amorphous HfO₂ surface at a coverage of 6.7 OH per nm², Hf atom (in C7H11HfN; bonded to N and 5 C, and to 3 O of the surface) of the adsorbed product of the step O-H* + O-Hf(C5H5)(NMe2)2* → (O)2Hf(C5H5)(NMe2)* + HNMe2 (earlier: HfCp(NMe2)3 binds at O-H and loses NMe2 as HNMe2), at a coverage of 0.84/nm² by PBEsol ΔSCF on r²SCAN+rVV10 geometries (remark: its lab check passed, but had no case like this; one small patch, and a learned potential made the glass; its calibration, in a metal, may not carry over; the product may have lower forms; less sure for a transition metal in a compound) → Hf 4f7/2 core-level binding energy (CLBE, from the surface's pre-adsorption vacuum level, aligned to one measured peak) 20.26 eV
rhombohedral Bi₃SbTe₆ (R-3m), germanium dopant on a tellurium site, ordered alloy, Wyckoff position 6c coordinated by 3 Bi atoms at 3.07 Å on average by HSE06 hybrid DFT → nearest-neighbour Ge–Te distance, charge state +4 2.75 Å, Δr(Ge) from the lattice site, q = +4 1.53 Å, nearest-neighbour Ge–Bi distance, charge state -2 2.87 Å, Δr(Ge) from the lattice site, q = -2 0.26 Å
reaction Hf(HN(CH3)2)(N(CH3)2)2(NH2)(Cp)* → Hf(N(CH3)2)2(NH2)(Cp)* + HN(CH3)2* on Hf/N-terminated HfN(100) by RPBE//rev-vdW-DF2 (remark: this method puts whole depositions too far uphill) → reaction energy E_rxn, non-interacting separate adsorbates -0.98 eV
reaction HiPr-amd* → iPr-amd* + H* on Al-terminated NiAl(100), HiPr-amd: N,N'-diisopropylacetamidine, iPr-amd: N,N'-diisopropylacetamidinate by harmonic transition-state theory on RPBE//rev-vdW-DF2 → log10 of the forward rate constant in s⁻¹ at 200 °C 4.6, log10 of the forward rate constant in s⁻¹ at 300 °C 6.2, log10 of the forward rate constant in s⁻¹ at 400 °C 7.4, log10 of the reverse rate coefficient in s⁻¹ per surface site at 300 °C, for unit coverages of the reacting species -3.6, log10 of the reactive sticking probability at 300 °C -8.4
EtOH adsorbed on AlN(10-10), with one NH2 on each top Al and one H on each top N, molecularly adsorbed at 1.08 per nm² by r²SCAN+rVV10 → total Bader charge summed over the adsorbate atoms, net of nuclear charge -0.07 e, change in vacuum level on adsorption -0.07 eV
cubic Mo₃Si (Pm-3n), interstitial iron diffusion by r2SCAN meta-GGA (remark: not checked against measurements) → activation energy for migration in three dimensions 0.92 eV, solution energy at the highest saddle point, relative to bulk Fe 6.20 eV
β-Si₃N₄(0001) slab with 6.0 F and 6.0 NH per nm² on its surface, surface F atom (bonded to Si, and to Hf of the adsorbate; level with the adsorbate-free surface's top heavy atom) beside intact adsorbed Hf(OMe)4, at a coverage of 0.67/nm² by r²SCAN+rVV10 (remark: at best metastable, as a reacted form is lower) → internuclear distance of the fluorine-silicon bond 1.62 Å, distance from surface F to the bonded Hf atom of the adsorbate 2.38 Å
product complex for the gas-phase protonolysis reaction AlHF₂ + H₂ → AlH₂F + HF, calculated as a singlet by PBE0-D3(BJ)//ωB97X-D3(BJ) (remark: not checked against measurements) → H − H(separated reactants) at 298 K 117.1 kJ mol⁻¹